Calculations on AlAuAg (I4mm) with r2SCAN meta-GGA yield an unscreened free-electron (Drude) plasma energy of 7.55 eV, a smallest principal value of unscreened ħω_p of 6.11 eV, an energy of the lowest plasmon mode of 12.10 eV, a plasmonic figure of merit −ε′/ε″ at 633 nm of 0.76, a percentage of solar radiation absorbed by an opaque slab of 28 % and a daylight transmittance of a 10 nm film of 24 %.

Calculations on MoHfO₄ (I4₁/amd) with HSE06 hybrid DFT yield a largest absolute integrated magnetization in any Mo atomic sphere of 1.29 Bohr magnetons.